Computed values

Ca2WMoO8 (C2, no. 5), uniaxially strained by -2.4% along [010] by PBE (remark: doubtful) → hole mass (harmonic mean over directions) 3.528 m_e
SnPbSi2O8 (Imm2) by r²SCAN → hole mass (harmonic mean over directions) 1.530 m_e
SnSi5C6 (Cm, no. 8), (001) in-plane biaxial strain of +1.2% by PBE → hole mass (harmonic mean over directions) 0.567 m_e
antimony(V) oxide (P21/c, no. 14), (100) in-plane biaxial strain of +1.6% by r²SCAN (remark: doubtful) → hole mass (harmonic mean over directions) 1.172 m_e
In2GaAlP4 (Cm, no. 8) by r²SCAN → hole mass (harmonic mean over directions) 0.241 m_e
HfZr2TiO8 (Cm, no. 8), at 12 GPa by GLLB-SC → hole mass (harmonic mean over directions) 3.337 m_e
molybdenum disulphide, ultrathin sheet, -1.2% in-plane biaxial strain by PBEsol → hole mass (harmonic mean over directions) 0.600 m_e, energy relative to the unstrained cell 4.941 meV/atom, mean in-plane stress, positive in tension -2.183 N/m
Mg2Cd2ZnHgTe6 (C2, no. 5), (100) in-plane biaxial strain of +0.5% by LDA → hole mass (harmonic mean over directions) 0.186 m_e, energy relative to the unstrained cell 0.209 meV/atom, mean in-plane stress, positive in tension 0.208 GPa
Ga2AlAs3 (Imm2), +2% biaxial strain in the (001) plane, other dimensions held by PBEsol → hole mass (harmonic mean over directions) 0.093 m_e, energy relative to the unstrained cell 8.309 meV/atom, mean in-plane stress, positive in tension 2.916 GPa
Ga2SiO5 (Pnnm, no. 58), (010) in-plane biaxial strain of +1% by r²SCAN+D3(BJ) (remark: doubtful) → hole mass (harmonic mean over directions) 4.293 m_e
Zn2Ga3AlO8 (R-3m, no. 166), (0001) in-plane biaxial strain of +0.75% by PBE (remark: doubtful) → hole mass (harmonic mean over directions) 2.089 m_e
Al3P2As (Cm) by RPBE → hole mass (harmonic mean over directions) 0.315 m_e
ScNbO4 (P21) by PBEsol+U (remark: doubtful) → hole mass (harmonic mean over directions) 3.111 m_e
SrCaPI (Pmm2) by optB88-vdW → hole mass (harmonic mean over directions) 0.945 m_e
titania-B, (001) in-plane biaxial strain of +2.4% by AM05 (remark: doubtful) → hole mass (harmonic mean over directions) 4.180 m_e; vs observed: unstrained TiO2 (anatase, I41/amd): hole mass 0.8 m_e
Sc3AlO6 (R3, no. 146) by PBE (remark: doubtful) → hole mass (harmonic mean over directions) 1.348 m_e
yttrium tantalate (P-4m2, no. 115) by LDA → hole mass (harmonic mean over directions) 1.358 m_e
MgLaYO4 (I4mm, no. 107) by SCAN → hole mass (harmonic mean over directions) 1.748 m_e
Ga6PN5 (P31m, no. 157) by PBE → hole mass (harmonic mean over directions) 0.405 m_e
Sn2Ge2SSe3 (Pm, no. 6), (001) in-plane biaxial strain of +1.5% by rVV10 → hole mass (harmonic mean over directions) 0.674 m_e, energy relative to the unstrained cell 2.704 meV/atom, mean in-plane stress, positive in tension 1.054 GPa
GaAlN2 (Cm, no. 8) by LDA → hole mass (harmonic mean over directions) 0.598 m_e
rock-salt CsF (Fm-3m) by LDA → hole mass (harmonic mean over directions) 1.794 m_e
MgAg2SnS4 (I-4, no. 82) by PBEsol → hole mass (harmonic mean over directions) 0.360 m_e
MgHfSi2O7 (C2) by PBEsol → hole mass (harmonic mean over directions) 2.342 m_e
CaSnSe2 (R-3m, no. 166) by PBE → hole mass (harmonic mean over directions) 0.270 m_e
AlBiFe2O6 (R3, no. 146), uniaxially strained by -3% along [0001] by PBEsol → hole mass (harmonic mean over directions) 1.639 m_e, largest spin moment on one atom 3.617 μB, energy relative to the unstrained cell 5.034 meV/atom, uniaxial stress, positive in tension -4.817 GPa
scandium aluminate (R3c, no. 161) by revPBE → hole mass (harmonic mean over directions) 1.101 m_e
KMgSb (P4/nmm, no. 129), -4.5% biaxial strain in (110), no Poisson relaxation by r²SCAN+D4 (remark: doubtful) → hole mass (harmonic mean over directions) 0.549 m_e
GeSi3C4 (P3m1, no. 156), uniaxially strained by -0.75% along [0001] by PBEsol → hole mass (harmonic mean over directions) 0.645 m_e, energy relative to the unstrained cell 1.003 meV/atom, uniaxial stress, positive in tension -3.826 GPa
SnPbHf2O6 (Amm2, no. 38), (010) in-plane biaxial strain of +1% by r²SCAN → hole mass (harmonic mean over directions) 0.632 m_e, energy relative to the unstrained cell 1.962 meV/atom, mean in-plane stress, positive in tension 2.414 GPa
MgZn7O8 (Amm2, no. 38) by AM05 → hole mass (harmonic mean over directions) 0.543 m_e
Sc2InGaO6 (P-6m2, no. 187) by PBEsol → hole mass (harmonic mean over directions) 1.194 m_e